First-principles data

the study of adsorption in HSE06+D4 (starting from r²SCAN+rVV10's structures) gives a (010) slab of Pt2SiP2Se in Pca21, no. 29 (slab: large) an adsorption energy of NH3 by HSE06+D4 of -1.44 eV.

r²SCAN predicts that Co12Ni9Te4 in Pmm2, no. 25 has a bulk modulus of 108 GPa.

Measurements on GeO2 (phase not stated) find a density of 4.228 g/cm³ (298 K) and a cohesive energy of 5.01 eV per atom (heats of formation). r²SCAN gives GeO2 in R-3 a density of 3.48 g/cm³, an energy above competing phases of 84 meV/atom and a cohesive energy of 4.92 eV/atom.

r²SCAN+rVV10 predicts that Na3Si2B6 in P-3m1 has a density of 2.16 g/cm³, an energy above competing phases of 29 meV/atom and a cohesive energy of 4.72 eV/atom.

r²SCANh gives Cu2ZnSiO4 in Pc a calculated least direct gap of 1.40 eV, a density of 5.30 g/cm³ and an energy above competing phases of 126 meV/atom.

r²SCAN+rVV10 gives Ac2TeSe in P63/mmc, no. 194 a bulk modulus of 62 GPa.

r²SCAN0 gives Ba16InZr3O24 in P1, no. 1 a calculated band gap of 2.64 eV.

r²SCAN+rVV10 gives Y2Mn3Te3O18 in P321, no. 150 a shear modulus of 61 GPa and a Young's modulus of 156 GPa.